Calculated properties

Task: estimate the scalar-relativistic MP2 result for an isolated pair of neutral Ir and Pb atoms (lowest electronic state found, relative to the separate atoms) (remark: not checked against measurements; lacks spin-orbit coupling, which matters here).
Answer: interatomic potential at 2 Å -0.483 eV and interatomic potential at 2.2 Å -2.833 eV

Q: What does r2SCAN on HSE06 geometries give for a pair made of arsenic at a substitutional site and a nitrogen interstitial in diamond cubic silicon (charge +1, spin 1/2, about C1 symmetry, nucleus: N with 3 Si at 1.74 to 1.79 Å, part of the defect, 1.74 Å from the atom with the most spin) (remark: this charge is never the stable one)?
A: The ¹⁴N nuclear quadrupole coupling constant is -2.33 MHz and the net spin within the atom's Voronoi cell is 0.024 electrons.

Task: estimate the HSE06 (relaxed in HSE06) + transition-state theory with r2SCAN prefactors result for hydrogen interstitial (H_i) in a-InGaZnO4 quenched at a rate of 3 K/ps (168-atom model no. 5) (remark: a learned potential made the glass; the activation energy is too high, to judge by measurements; the highest saddle's energy is only estimated).
Answer: Arrhenius Ea of defect diffusivity D, charge +1, 100–400 °C 1.01 eV and log10 of the pre-exponential factor of the diffusion coefficient in cm²/s, q = +1, from 100 to 400 °C -1.7

Task: estimate the PBE0-D3(BJ)//ωB97X-D3(BJ) result for the gas-phase dissociation AuMe(C2H4) → Au(C2H4) + CH3 (remark: not checked against measurements).
Answer: bond dissociation energy at 0 K 3.26 eV

Q: What does transition-state theory on HSE06-D3(BJ)//r2SCAN+rVV10 give for the reaction Mo(CO)6 → Mo(CO)5* + CO at a full inhibitor layer of iodoethane (bound by EtI + H* → C2H5* + HI; 4.5 per nm²), less one molecule per cell, on amorphous Al2O3 surface bearing 7.2 OH groups per nm² (1.11 nm² periodic slab, gas held at 10 Pa) (remark: not checked against measurements; an unconfirmed saddle; one patch of a glass that a learned potential made; the separated products may be too high; the slab has a lower form; with estimated vibrations)?
A: The log10 of the site-normalised net rate (s⁻¹) at 150 °C, parallel reactions not considered is -10.2, the log10 of the site-normalised net rate (s⁻¹) at 250 °C, parallel reactions not considered is -8.4 and the log10 of the site-normalised net rate (s⁻¹) at 350 °C, parallel reactions not considered is -7.1.

Q: What does r2SCAN + T-matrix and Boltzmann transport give for arsenic vacancies in cubic boron arsenide (space group F-43m, no. 216) (1E20 defects/cc, defect charge +1, free-carrier scattering off) (remark: this method missed its lab check on dopants that give free carriers; a lower structure may have been missed; this charge state may not be the stable one)?
A: The relative decrease in lattice thermal conductivity κL at 300 K is 93 % and the increase in thermal resistivity at 300 K is 9.5 m K/kW.

Task: estimate the r2SCAN+rVV10//rev-vdW-DF2 result for an adlayer of NO on Ni/Si-terminated NiSi(010) (axes b < a < c) (1.16 nm² cell) (remark: not checked against measurements; the surface itself rearranges).
Answer: average adsorption energy per adsorbate at a coverage of 8.7 nm⁻² (negative if bound) -1.97 eV and average adsorption energy per adsorbate at a coverage of 10.4 nm⁻² (negative if bound) -1.82 eV

Q: What does rev-vdW-DF2//r2SCAN+rVV10 give for the reaction ZrCl4* → ZrCl4(g) at the added Zr atom (originally bonded to 6 F) on β-ZrF4(100) with one added ZrF4 unit (1.54 nm² cell) (remark: not checked against measurements; a state may be metastable)?
A: The energy change on desorption of the etch product is 1.02 eV.

Task: estimate the ωB97M-V//ωB97X-D3(BJ) result for the gas-phase dissociation CF3CHFCF3⁻ (much stretched) → CF3CHF⁻ + CF3 (parent molecule: 1,1,1,2,3,3,3-heptafluoropropane) (remark: not checked against measurements).
Answer: ΔE_diss(0 K) 2.64 eV

Task: estimate the ωB97M-V/SMD//B3LYP-D4 with no outer waters result for the [VOF2(H2O)3] species in an aqueous medium (distorted octahedron, spin multiplicity 2).
Answer: HOMO energy level (E_HOMO) -9.583 eV, ε_LUMO (orbital may be diffuse) 0.583 eV, ΔG_solv (implicit solvent) -153.9 kJ/mol and dipole moment 10.21 D

Task: estimate the rev-vdW-DF2 result for tantalum incorporated at one lattice site of the silicon plane that terminates the (112) surface of tetragonal WSi2 (remark: this method missed its lab check on pure metals).
Answer: substitution energy of Ta for Si relative to bulk Ta and bulk Si 1.36 eV and segregation energy ΔE_seg referenced to a like site 4.4 Å beneath the surface (negative values favour this site) -0.16 eV

Q: What does HSE06 (relaxed in HSE06) give for (O2)_i in a-InGaO (In:Ga = 2:1) (next to a void, where at charge 0 it settles as triplet-state O2, both O atoms lacking metal bonds, Fermi level at the bottom of the conduction band, O2 gas as the reference state) (remark: a learned potential made the glass; not checked against measurements, and a related check on crystals missed; without dispersion; one site in one model)?
A: The defect formation energy, q = 0 is 1.24 eV.

Task: estimate the CCSD(T)//ωB97X-D3(BJ) result for the gas-phase dissociative ionization e⁻ + NEtMe2 → CH2NMe2⁺ + CH3 + 2 e⁻ (parent molecule: ethyldimethylamine).
Answer: thermodynamic threshold (T = 0 K) 8.88 eV

Q: What does r²SCAN give for germanium on the lanthanum site in hexagonal lanthana (space group P-3m1, no. 164) (minimum-energy configuration at every charge state) (remark: not checked against measurements)?
A: The relaxation volume in charge state -1 with the Fermi level at the valence band maximum is 4.0 Å3, the relaxation volume for q = -1, EF at the CBM is 3.7 Å3, the slope of defect formation energy vs. (001) biaxial tensile strain, charge state -1, Fermi level at VBM is -31 meV/%, the minimum ∂E_form/∂ε over orientations, uniaxial tension along [100] with lateral relaxation, charge state -1, Fermi level at Ev is -12 meV/% and the max. dE_f/dε over orientations (uniaxial stress ∥ [100], tensile ε > 0, q = -1, EF = E_VBM) is -3 meV/%.

Task: estimate the PBEsol + non-self-consistent spin-orbit coupling on rescaled r2SCAN geometries result for a substrate-free layer, 0.68 nm thick, parallel to the (110) plane of cubic Ir (iridium) (space group Fm-3m, no. 225) (5 atomic planes, ordered array of 9.5 Cl adatoms per nm² on the upper surface, at 300 K, current flow in the [1-10] direction) (remark: not checked against measurements; functionals differ widely on its moments; the adsorbed atoms are so close that they probably repel and overlap).
Answer: ballistic Landauer conductance per width 12.2 G₀/nm, specific ballistic conductance Gb/A 1.39 ×10¹⁵ S/m², ballistic conductance per area normalized to the bulk value 0.718, σ/σ_bulk (same constant τ) 0.438 and G_bal/G_bal,clean along the same crystal direction 1.03

Task: estimate the LAK on r2SCAN geometries result for an O atom (neighbours In at 2.11 Å (which has 5 O), In at 2.21 Å (5 O), In at 2.21 Å (6 O), In at 2.34 Å (7 O); 2.97 Å from the defect) at an O vacancy holding two H (charge +1; as H2; the missing O was bonded to 1 In and 2 Ga; nearest metals Ga at 1.8 Å, In at 2.1 Å, Ga at 3.0 Å, Ga at 3.0 Å and Ga at 3.2 Å) in amorphous indium-gallium oxide (1:1 In:Ga) (remark: not checked against measurements; a learned potential made the glass; it may ionize in a larger cell; this form is never the stable one in HSE06).
Answer: A_iso(¹⁷O) -87.0 MHz, oxygen-17 principal hyperfine parameter A of smallest magnitude -74.0 MHz, principal ¹⁷O hyperfine coupling constant of intermediate magnitude -74.0 MHz and largest-magnitude principal component of the oxygen-17 hyperfine interaction -113 MHz